Simulation summary

DFT (PBEsol) run on ZnIn6SnN8 in P-42m finished: bulk modulus B = 137 GPa
DD-r²SCANH run on Zn4SiGeO8 in F-43m finished: computed band gap = 5.18 eV
r2SCAN meta-GGA run on LaKSTe in R3m, rhombohedral finished: one-third of the trace of the high-frequency dielectric tensor = 5.123, mean long-wavelength refractive index = 2.264, refractive index difference n_e − n_o = -0.342
r²SCAN+SOC run on Ga3RuCaLi in R3m, rhombohedral finished: DOS within ~0.4 eV of E_F = 0.482 states/eV per atom, mixing energy relative to Ca2RuGa3 and Li2RuGa3 in the R-3m structure = 0.157 meV atom⁻¹
HSE06 hybrid DFT run on Ti3SnO8 in C222 finished: largest normal-mode wavenumber at the simulation cell's Brillouin-zone center = 833.8 cm-1, mixing energy relative to TiO2 and SnO2 in the I41/amd structure = 21.83 meV atom⁻¹
r2SCAN meta-GGA run on Rb4I3BrF4 in Amm2 finished: computed band gap = 1.88 eV
DFT (PBEsol) run on RbLi2PS4 in I-42m, tetragonal finished: bulk modulus B = 31 GPa
DD-r²SCANH run on VF5 in Cc, monoclinic, at 1 GPa finished: computed band gap = 8.15 eV
Tersoff (force field) run on 2H-SiC in P6_3mc, hexagonal, +3.6% [11-20]/[1-100] shear strain finished: strain-induced change in total energy = 8.692 meV atom⁻¹, shear stress component = 7.652 GPa
r2SCAN meta-GGA run on ZrAgRb2OF5 in I4mm, tetragonal finished: density = 4.438 g/cm³, average nearest-neighbour interatomic distance = 2.241 Å, a-axis length = 6.508 Å, unit-cell parameter c = 8.499 Å, average distance from the Ag site to its 6 nearest neighbors = 2.447 Å
HSE06 hybrid DFT run on Hg4S2SeTe in R3m, rhombohedral finished: ΔH_f = -0.24 eV per atom
r2SCAN meta-GGA run on SrPbTi2O6 in Pmm2 finished: ΔH_f = -3.00 eV per atom
WC run on PtBaSO6 in P312, trigonal finished: computed minimum direct band gap = 2.115 eV
TPSS run on PbBa4O5 in I4, tetragonal finished: computed minimum direct band gap = 2.719 eV
optPBE-vdW run on Cu4Ni in I4/m, tetragonal, -2.4% (001) biaxial strain finished: DOS within ~0.2 eV of E_F = 0.430 states/eV per atom, strain-induced change in total energy = 6.928 meV atom⁻¹, mean in-plane stress σ_∥ (positive = tensile) = -4.198 GPa
r2SCAN meta-GGA run on Cd4SeTe3 in Cmmm, orthorhombic finished: lowest ω_opt(Γ) (< 0 if imaginary) = -51.72 cm-1